compound  case  method  remark  result
electron-induced dipolar dissociation of gaseous GeOCl₂ into Cl⁻ and GeOCl⁺  -  CCSD(T)//ωB97X-D3(BJ)  not checked against measurements  thermochemical threshold at 0 K 9.21 eV
gas-phase dissociation HfCpH2⁻ → HfH2⁻ + Cp  -  ωB97M-V//ωB97X-D3(BJ)  not checked against measurements; a ground state's spin is unsure  ΔE of dissociation at 0 K 4.59 eV
4H-silicon carbide  N–C defect pair (Nᵢ–Cᵢ), 4H polytype, charge 0, spin 1/2, about C1 symmetry, nucleus: Si with 4 C at 1.85 to 1.91 Å, 2.44 Å from the atom with the most spin, mean of 2 alike  HSE06  this charge is never the stable one; the isotropic part lacks core polarization  eigenvalue of A(²⁹Si) closest to zero -40.3 MHz; intermediate-magnitude principal value of the ²⁹Si hyperfine tensor -41.6 MHz; largest-magnitude principal value of the ²⁹Si hyperfine tensor -52.2 MHz
gas-phase reaction WO2F2 + NH3 → WO2F(NH2) + HF  -  ωB97M(2)//PBE0-D3(BJ)  not checked against measurements; the saddle lies below the separated products; the barrier from the reactants' complex may be much higher  H_TS − ΣH(separated reactants) at 298 K, one step 29.0 kJ mol⁻¹
Si adatom on the Al-terminated (110) surface of Al₃Ti  -  optB88-vdW//rev-vdW-DF2  the same calculation in rev-vdW-DF2 missed its lab check  formation energy relative to SiH₄(g) and H₂(g) -0.13 eV
4H-SiC:Te (P63mc, [Te] = 1.3×10²¹ cm⁻³, 2.78% of C sites)  periodic array of neutral dopants, site beside 4 Si (hexagonal), at the undoped r2SCAN lattice, site symmetry m, no spin-orbit coupling  LAK on r2SCAN geometries  not checked against measurements; another form is close in energy, and other methods may prefer it; the valence band edge is ill-defined  theoretical mean energy of the second-lowest impurity band in the gap (above the valence band edge) 2.10 eV; theoretical bottom of the second-lowest impurity band in the gap (above the valence band edge) 1.82 eV; theoretical top of the second-lowest impurity band in the gap (above the valence band edge) 2.33 eV; filling of the second-lowest impurity band in the gap 100 %; share on Te of the second-lowest impurity band in the gap 6 %; share on Te's neighbors of the second-lowest impurity band in the gap 23 %
alpha-alumina  H–Mg defect pair (Hᵢ–Mg_Al), q = +2, S = 1, approximate C1 symmetry  PBEsol on HSE06 geometries  -  total spin population on the Al atoms -0.02 electrons; total spin population on the H atoms 0.00 electrons; total spin population on the Mg atoms 0.00 electrons; total spin population on the O atoms 2.02 electrons
amorphous SiO₂ film surface with an areal OH density of 4.1/nm²  reaction O-H* + SiH2I2 → O-SiH2I* + HI, 1.45 nm² periodic slab model  r2SCAN+rVV10  this method missed its lab check on barriers; one patch of a glass that a learned potential made; the slab has a lower form  activation energy from the adsorbed state 0.87 eV; saddle-point energy relative to the isolated reactants 0.17 eV